[HSE06-D3(BJ)//r2SCAN+rVV10 with a ωB97M-V cluster correction] Si(111) terminated with one F per outermost Si atom, etch step (*Si)2SiF2 + HF(g) → (*Si)SiF3 + *SiH (HF breaking the Si-Si back bond; once the site has reacted with 1 F2), 1.15 nm² cell (remark: r2SCAN+rVV10 missed its lab check on barriers; an adsorbed atom starts beneath the surface): E_a from the adsorbed state = 1.44 eV, transition-state energy relative to the separated reactants = 1.28 eV, overall energy barrier (largest energy rise from any state to any later state) = 1.44 eV
[HSE06-D3(BJ)//r2SCAN+rVV10] α-quartz SiO2(0001) with 9.7 geminal silanols per nm², etch step (*O)2SiF2 + HF(g) + H2O(g) → (*O)SiF3 + *OH + H2O(g) (HF breaking the Si-O back bond, with H2O as the proton's relay), 1.44 nm² cell (remark: r2SCAN+rVV10 missed its lab check on barriers; a higher saddle may lie on the way; a lower path may exist; the saddle covers only a later part of the step): E_a from the adsorbed state = 1.33 eV, transition-state energy relative to the separated reactants = 0.03 eV